Calculated properties

DFT-PBEsol gives a neutral vacancy on the tin sublattice in Ti2TaSn intermetallic (space group No. 131) (32-atom cell, from the pure elements) an E_form of 4.4 eV.